First-principles data

With r²SCAN, we obtain for tetragonal LaMo$_2$Si$_2$C [P4/mmm] a bulk modulus K of 174 GPa. With r2SCAN+U, we obtain for Li4Ni3Ti3Nb2O16 [P1] a shear modulus of 60 GPa and a modulus of elasticity of 154 GPa. Calculations on orthorhombic Na$_2$MgBr$_4$ [Cmmm] with r²SCAN yield a total magnetic moment per atom of 0.00 μ_B/atom. With r²SCAN, we obtain for hexagonal Sr$_3$(BO$_3$)P (0001) [P6$_3$/mmc] (remark: may be polar) a surface energy of 0.93 J/m2. Calculations on monoclinic HfTi$_5$N$_5$ [C2/m] with r²SCAN yield a total magnetic moment per atom of 0.00 μ_B/atom. Calculations on orthorhombic Ra$_2$IrO$_5$ [Pnma] with r2SCAN+rVV10 yield a volume of 15.7 Å^3/atom. Calculations on orthorhombic PbSnO$_4$ [Cmmm] with r2SCAN0 yield a calculated VBM–CBM gap of 2.58 eV. Calculations on Fe5Ir [Cmmm] with r²SCAN yield a total magnetic moment per atom of 2.44 μ_B/atom. With r²SCAN, we obtain for ZrPtSn [F-43m] a volume of 21.6 Å^3/atom. Calculations on tetragonal TaCo$_2$B$_2$ [I4/mmm] with r²SCAN yield a volume of 9.5 Å^3/atom. With rev-vdW-DF2, we obtain for orthorhombic BiScSe$_3$ [Pnma] an average sound velocity v$_m$ of 1.85 km s⁻¹, a maximum speed of sound in any direction of 3.69 km s⁻¹, a minimum sound velocity over all directions of 1.36 km s⁻¹, a polycrystalline specific acoustic impedance ρv_L of 19.6 MRayl and a Cahill's glass limit of the phonon thermal conductivity at 300 K of 0.40 W m-1 K-1. With AFQMC on cohesion (with the RPA's size correction), we obtain for LiAs [P21/c] a cohesive energy from auxiliary-field quantum Monte Carlo of 2.854 eV per atom and a relative correlation contribution to the cohesive energy of 53 %.